Task: estimate the r²SCAN result for TiMoCo$_6$ (space group P4/mmm, tetragonal) (P4/mmm order with 67% unlike pairs).
Answer: average DOS within approximately ±0.4 eV of the Fermi level 0.844 states/eV per atom and configurational energy (Fm-3m ordering taken as zero) -4.502 meV per atom

Task: estimate the DFT-LDA result for MnFeSn (space group Pnma).
Answer: average DOS within approximately ±0.4 eV of the Fermi level 0.920 states/eV per atom, spin polarisation in the vicinity of the Fermi level -35.76 % and maximum spin magnetic moment on a single atom 2.529 μB

Q: What does TPSS give for MoCo2Pt (space group I4/mmm) (at 7.5 GPa)?
A: The average DOS within approximately ±0.4 eV of the Fermi level is 1.044 states/eV per atom and the maximum spin magnetic moment on a single atom is 1.078 μB.

Q: What does r²SCAN give for Ta8Ru3Cu5 (space group P4mm)?
A: The average DOS within approximately ±0.4 eV of the Fermi level is 0.489 states/eV per atom, the G$_H$ is 83.35 GPa, the modulus of elasticity (Hill average) is 222.3 GPa, the elastic stiffness constant C$_{11}$ is 370.8 GPa, the elastic stiffness constant C$_{12}$ is 119.7 GPa and the elastic stiffness constant C$_{13}$ is 182.2 GPa.

Task: estimate the GGA-PBEsol result for Nb$_3$SnO$_6$ (space group P6$_3$22, hexagonal).
Answer: average DOS within approximately ±0.4 eV of the Fermi level 0.425 states/eV per atom

Q: What does vdW-DF give for Pb$_3$TaTi$_2$O$_9$ (space group P-3m1, trigonal)?
A: The average DOS within approximately ±0.4 eV of the Fermi level is 0.252 states/eV per atom.

Q: What does r²SCAN give for MnPd$_2$Al$_4$ (space group R-3m, rhombohedral) (spins alternating (10-11) planes)?
A: The average DOS within approximately ±0.4 eV of the Fermi level is 0.379 states/eV per atom and the maximum spin magnetic moment on a single atom is 3.089 μB.

Task: estimate the MVS result for CrPt3 (space group I4/mmm) (no spin).
Answer: average DOS within approximately ±0.4 eV of the Fermi level 1.480 states/eV per atom

Task: estimate the GGA-PBEsol result for ScAu$_6$Zn (space group C2/m, monoclinic) (C2/m order).
Answer: average DOS within approximately ±0.4 eV of the Fermi level 0.475 states/eV per atom and configurational energy (P4/mmm ordering taken as zero) 2.883 meV per atom

Q: What does WC give for La$_8$IrRuZn$_6$ (space group Cmmm, orthorhombic)?
A: The average DOS within approximately ±0.4 eV of the Fermi level is 0.807 states/eV per atom.

Task: estimate the WC result for Ir$_3$Cd$_7$ (space group Im-3m, cubic).
Answer: average DOS within approximately ±0.4 eV of the Fermi level 0.508 states/eV per atom

Task: estimate the r²SCAN result for Sr$_3$NiAs$_2$O$_9$ (space group P-3m1, trigonal).
Answer: average DOS within approximately ±0.4 eV of the Fermi level 0.262 states/eV per atom, spin polarisation in the vicinity of the Fermi level -53.77 % and maximum spin magnetic moment on a single atom 1.689 μB

Q: What does GGA-PBEsol give for Co$_5$Al$_6$ (space group Immm, orthorhombic) (-0.8% uniaxial strain along [100])?
A: The average DOS within approximately ±0.4 eV of the Fermi level is 0.462 states/eV per atom, the E$_{strained}$ − E$_{unstrained}$ is 0.740 meV per atom and the uniaxial stress (+ tensile, − compressive) is -2.403 GPa.

Q: What does HSE give for Y$_2$ScZn$_6$Al$_6$ (space group Fmmm, orthorhombic) (+2.4% uniaxial strain along [001], other dimensions held)?
A: The average DOS within approximately ±0.4 eV of the Fermi level is 0.235 states/eV per atom, the E$_{strained}$ − E$_{unstrained}$ is 5.166 meV per atom and the uniaxial stress (+ tensile, − compressive) is 3.534 GPa.

Task: estimate the GGA-PBEsol result for HfZr$_2$PdNi$_3$Sb$_4$ (space group Pm, monoclinic) (+0.8% biaxial strain in the (001) plane).
Answer: average DOS within approximately ±0.4 eV of the Fermi level 0.495 states/eV per atom, E$_{strained}$ − E$_{unstrained}$ 1.204 meV per atom and half-trace of the in-plane stress tensor (compression negative) 1.299 GPa

Q: What does r2SCAN+D3(BJ) give for ordered MoReS$_{2.5}$Te$_{1.5}$ (space group P3m1, trigonal)?
A: The average DOS within approximately ±0.4 eV of the Fermi level is 0.411 states/eV per atom.

Task: estimate the DFT-LDA result for TaPt$_3$Se$_8$ (space group C2/m, monoclinic) (+1.6% uniaxial strain along [001]).
Answer: average DOS within approximately ±0.4 eV of the Fermi level 0.326 states/eV per atom

Task: estimate the DFT-LDA result for Pb4GeSi7 (space group P3m1) (remark: doubtful: the cell's symmetry or starting geometry may have kept it from a lower structure).
Answer: average DOS within approximately ±0.4 eV of the Fermi level 0.425 states/eV per atom

Task: estimate the GGA-PBEsol result for Hf4NbS8Te2 (space group P3m1).
Answer: average DOS within approximately ±0.4 eV of the Fermi level 0.304 states/eV per atom

Task: estimate the DFT-LDA result for ordered PtS$_{0.2}$Se$_{0.8}$Te (space group P3m1, trigonal) (-0.5% biaxial strain in the (0001) plane).
Answer: average DOS within approximately ±0.4 eV of the Fermi level 0.380 states/eV per atom

Task: estimate the r²SCAN result for Ag$_2$C$_3$S$_3$ (space group P-1, triclinic) (on the lattice of Cu2C3S3).
Answer: average DOS within approximately ±0.4 eV of the Fermi level 0.172 states/eV per atom

Task: estimate the BEEF-vdW result for ZrRuSi (space group Pnma, orthorhombic) (-1.2% uniaxial strain along [001]).
Answer: average DOS within approximately ±0.4 eV of the Fermi level 0.514 states/eV per atom

Q: What does DFT-LDA give for Zn$_6$Te$_5$Se (space group C2/m, monoclinic)?
A: The average DOS within approximately ±0.4 eV of the Fermi level is 0.423 states/eV per atom.

Q: What does r2SCAN+rVV10 give for Nb$_3$Ru$_5$Ni$_4$ (space group Pmmm, orthorhombic)?
A: The average DOS within approximately ±0.4 eV of the Fermi level is 0.766 states/eV per atom.